Computed values

* rhombohedral C4Si3Zr (R3m): DFT-HSE06 (remark: doubtful) hole mass (harmonic mean over directions) 0.750 m_e
* trigonal AsF6NiRb (P3): DFT-r2SCAN (remark: doubtful) hole mass (harmonic mean over directions) 7.109 m_e
* Sc6ZnGeN8 (P-42m): DFT-r2SCAN (remark: doubtful) hole mass (harmonic mean over directions) 4.518 m_e
* orthorhombic CaF4Ge (Amm2): LDA+SOC (remark: doubtful) hole mass (harmonic mean over directions) 3.144 m_e
* trigonal Hg2MgS4Zn (P3m1): DFT-r2SCAN hole mass (harmonic mean over directions) 0.350 m_e
* rhombohedral AuF6Gd (R-3): DFT-r2SCAN (remark: doubtful: it relaxed to a cell whose proportions differ from the given one's by over 8%) hole mass (harmonic mean over directions) 2.456 m_e, shear modulus (Hill average) 12.25 GPa, Young's modulus (Hill average) 29.47 GPa, elastic constant C11 24.05 GPa, elastic constant C12 3.37 GPa, elastic constant C13 19.42 GPa
* Rb2HfBr4I2 (C2/m): DFT-PBEsol (remark: doubtful) hole mass (harmonic mean over directions) 1.820 m_e
* trigonal O6SnSrW (P312): DFT-HSE06 (remark: doubtful) hole mass (harmonic mean over directions) 5.975 m_e
* cubic CaF6Rb2Zn (Fm-3m): r2SCAN+D3(BJ) (remark: doubtful) hole mass (harmonic mean over directions) 2.120 m_e
* orthorhombic Li2RbSb (Amm2): DFT-HSE06 (remark: doubtful) hole mass (harmonic mean over directions) 0.414 m_e
* monoclinic BiCaSe3 (C2/m): DFT-PBEsol (remark: doubtful: two programs disagree under PBEsol) hole mass (harmonic mean over directions) 0.505 m_e
* monoclinic Ag2AuBrSe3Te (Cm): DFT-PBEsol (remark: doubtful: the gap is so narrow that the bands may be inverted) hole mass (harmonic mean over directions) 0.380 m_e
* rock-salt CsF (Fm-3m): vdW-DF2 hole mass (harmonic mean over directions) 2.117 m_e
* monoclinic Br2CdO2Sr2 (C2/m): DFT-PBEsol (remark: doubtful: two programs disagree under PBEsol) hole mass (harmonic mean over directions) 1.956 m_e
* monoclinic CsFH (C2/m): DFT-r2SCAN (remark: doubtful) hole mass (harmonic mean over directions) 2.185 m_e
* orthorhombic CdMgSeTe (I2_12_12_1): DFT-r2SCAN hole mass (harmonic mean over directions) 0.384 m_e, shear modulus (Hill average) 15.04 GPa, Young's modulus (Hill average) 40.54 GPa, Poisson's ratio (Hill average) 0.347, longitudinal speed of sound in a polycrystal 3.731 km/s
* trigonal ordered MoSe1.25Te0.75 (P3m1): BEEF-vdW (remark: doubtful) hole mass (harmonic mean over directions) 1.030 m_e
* tetragonal BCu2GaS4 (I-42m): DFT (LDA) hole mass (harmonic mean over directions) 0.367 m_e
* monoclinic Br4Co3F4Ni (Cm): DFT-r2SCAN (remark: doubtful) hole mass (harmonic mean over directions) 5.751 m_e
* SrCaMgS3 (C2/c): DFT-r2SCAN hole mass (harmonic mean over directions) 0.566 m_e
* RbKAlF5 (Pmmm): AM05 (remark: doubtful) hole mass (harmonic mean over directions) 4.589 m_e
* Ca2SrCl6 (P-62m): vdW-DF2 (remark: doubtful) hole mass (harmonic mean over directions) 1.177 m_e
* CuAlSeTe (Cc): DFT-PBEsol hole mass (harmonic mean over directions) 0.259 m_e, shear modulus (Hill average) 27.47 GPa, Young's modulus (Hill average) 72.21 GPa, Poisson's ratio (Hill average) 0.314, longitudinal speed of sound in a polycrystal 4.435 km/s, transverse speed of sound in a polycrystal 2.308 km/s
* hexagonal AsRbZn (P-6m2): TASK (remark: doubtful) hole mass (harmonic mean over directions) 0.202 m_e
* monoclinic BrCaCl3InTl (Cm): DFT (LDA) (remark: doubtful: it relaxed to a cell whose proportions differ from the given one's by over 8%) hole mass (harmonic mean over directions) 1.461 m_e
* Zn2BN2Cl (C2/c): DFT-PBEsol hole mass (harmonic mean over directions) 1.194 m_e, shear modulus (Hill average) 31.97 GPa, Young's modulus (Hill average) 85.83 GPa, Poisson's ratio (Hill average) 0.342, longitudinal speed of sound in a polycrystal 5.687 km/s
* tetragonal At2Mg (P4_2/nmc): HLE17 (remark: doubtful) hole mass (harmonic mean over directions) 1.696 m_e
* hexagonal ordered Ba0.875Sr0.125O (P-6m2): PBEsol+D3(BJ) hole mass (harmonic mean over directions) 0.827 m_e, highest zone-centre vibration of the computed cell 451.0 cm⁻¹, energy of mixing from BaO and SrO in the P63/mmc structure 11.56 meV/atom
* RbIrS2 (R3m): DFT-r2SCAN hole mass (harmonic mean over directions) 0.969 m_e
* tetragonal AlCa2NbO6 (I4/m): DFT-HSE06 (remark: doubtful) hole mass (harmonic mean over directions) 1.674 m_e
* trigonal Al2Se5Zn2 (P-3m1): DFT-r2SCAN hole mass (harmonic mean over directions) 0.597 m_e
* monoclinic GaInO8V2 (C2/m): DFT (LDA) (remark: doubtful) hole mass (harmonic mean over directions) 1.422 m_e